At the DFT (PBEsol) level, CaRhP in P-6m2 (remark: doubtful) shows a mean density of states in a window of roughly ±0.2 eV centred on EF of 0.716 states/eV per atom.

According to r2SCAN meta-GGA, BeCd4S2Se3 in Imm2, No. 44 has a lowest ω_opt(Γ) (< 0 if imaginary) of 31.32 cm⁻¹, an average high-frequency dielectric constant of 6.021 and a n_avg (long-wavelength limit, mean over directions) of 2.454.

According to EAM (force field), D022 tantalum trialuminide in I4/mmm, No. 139 (-1.5% (100) biaxial strain, out-of-plane dimension fixed) (remark: without LO-TO splitting) has a top zone-centre optical mode of 292 cm⁻¹.

At the PBEsol+DMFT level, HfTi2In3 in P-3m1, No. 164 shows a largest local d moment surviving at long times in the paramagnet of 0.371 Bohr magnetons, a max. instantaneous d moment of 1.713 Bohr magnetons and a quasiparticle mass renormalisation of 1.251.

According to DFT (PBEsol), ScTiInAl in I4/mmm, No. 139 (using the ZrScInAl cell parameters) has a lowest ω_opt(Γ) (< 0 if imaginary) of 97.51 cm⁻¹.

According to DFT (PBEsol), PdNi2InSb in P3m1, No. 156 (pressurized to 10 GPa) has an atomic volume of 15.1 Å³ per atom.

According to MACE-MPA-0 (machine-learned potential), Li2BaSnO4 in I-42m, No. 121 has a stiffness matrix element C44 of 24.69 GPa, a νH of 0.308, a longitudinal wave velocity of the polycrystalline aggregate of 4.715 km/s, a S-wave velocity of the polycrystalline material of 2.485 km/s and an elastic Debye temperature θD of 339.1 K.

At the HSE06+BSE level, NaLuAs2O7 in C2, No. 5 (remark: doubtful) shows a binding energy of the first direct exciton of 0.935 eV, an energy of the lowest optically active exciton of 4.792 eV and an index of refraction at 589 nm (excitons included) of 1.824.

At the HISS level, CaNiCu2 in R3m, No. 160 shows a mean density of states in a window of roughly ±0.2 eV centred on EF of 0.314 states/eV per atom and a ⟨vF⟩ of 8.153 10⁵ m/s.

At the DFT (PBEsol) level, YAgCuIn in F-43m, No. 216 shows an elastic Debye temperature θD of 248.7 K.

According to r2SCAN meta-GGA, PdCuSb2 in P-3m1, No. 164 (remark: doubtful) has a ⟨vF⟩ of 7.311 10⁵ m/s.

According to HSE06 hybrid DFT, ordered Mg1.75Zn0.25Si in P-43m, No. 215 has a theoretical band gap Eg of 0.00 eV.